DFT results

r2SCAN + spin-orbit coupling + Boltzmann transport with a constant mean free path predicts that rock-salt yttrium bismuthide (Fm-3m) (r2SCAN-optimized geometry) (remark: the same calculation in r2SCAN missed its lab check; without dispersion, so weakly bound layers or chains may lie too far apart; the mean Hall coefficient's sign depends on the scattering that is assumed) has an ordinary weak-field Hall coefficient at 295 K (negative if electron-like) of -13.5 ×10⁻¹⁰ m³/C. r2SCAN + spin-orbit coupling + Boltzmann transport with a constant relaxation time predicts that hexagonal LaMgCu2 (P63/mmc) (r2SCAN-optimized geometry) (remark: the same calculation in r2SCAN missed its lab check on Hall coefficients for a constant mean free path; so anisotropic that a polycrystal's value can lie far from the mean) has an ordinary weak-field Hall coefficient at 295 K (negative if electron-like) (field along a) of 2.06 ×10⁻¹⁰ m³/C, an ordinary weak-field Hall coefficient at 295 K (negative if electron-like) (field along c) of 1.55 ×10⁻¹⁰ m³/C and an ordinary weak-field Hall coefficient at 295 K (negative if electron-like) (averaged over directions) of 1.89 ×10⁻¹⁰ m³/C. r2SCAN + spin-orbit coupling + Boltzmann transport with a constant mean free path predicts that hcp rhenium (P63/mmc) (r2SCAN-optimized geometry) (remark: the same calculation in r2SCAN missed its lab check; the lattice has imaginary phonons at 295 K in one or more functionals) has an ordinary weak-field Hall coefficient at 295 K (negative if electron-like) (field along a) of 1.47 ×10⁻¹⁰ m³/C, an ordinary weak-field Hall coefficient at 295 K (negative if electron-like) (field along c) of 1.56 ×10⁻¹⁰ m³/C and an ordinary weak-field Hall coefficient at 295 K (negative if electron-like) (averaged over directions) of 1.50 ×10⁻¹⁰ m³/C. LAK + Boltzmann transport with a constant mean free path gives HfSn (P213) (r2SCAN structure) (remark: the same calculation in r2SCAN missed its lab check; the lattice has imaginary phonons at 295 K in one or more functionals) an ordinary weak-field Hall coefficient at 295 K (negative if electron-like) of 1.52 ×10⁻¹⁰ m³/C.